Simulation summary

We ran MS-B86bl on P_{N} (next to 2 Fe) in orthorhombic Ac2FeN3 in Immm (1 out of 18) (remark: doubtful: it includes the strain energy of another functional's geometry) and found that its substitution energy is 1.10 eV.

We ran DFT (r2SCAN) on tetragonal Hf4Ti15MnNb4N24 in I4mm and found that its spin polarisation near the Fermi level is -1.39 % and its largest spin moment on one atom is 3.922 μB.

When orthorhombic Mg8PSe7 in Imma (middle dopant pair) is calculated with PBEsol+D3(BJ), the net spin moment of the cell is 2 μB and the largest spin moment on one atom is 0.297 μB.

We ran r²SCAN+SOC on a (010) slab of monoclinic zinc molybdate (ZnMoO4) in P21/c (10.2-Å-thick slab) and found that its electron affinity is 3.76 eV.

When trigonal La2Ag2SiSn in P3m1 is calculated with PET-OMAD-S (machine-learned potential), the formation energy is -0.64 eV per atom.

When an orthorhombic CaNiIn4(110) slab in Cmcm (12.7-Å-thick slab) is calculated with DFT (PBEsol), the work function is 3.77 eV.

We ran DFT (PBEsol) on a slab model of the (100) surface of MnAu3 (thickness ≈ 8 Å) (remark: doubtful) and found that its density of states within about 0.2 eV of the Fermi level is 0.555 states/eV per atom.

When H_{i} (q = 0) in orthorhombic Pt3B in P2221 (32-atom supercell, Pt-rich conditions) is calculated with r²SCAN+SOC (remark: doubtful: it includes the strain energy of another functional's geometry), the formation energy is 0.28 eV.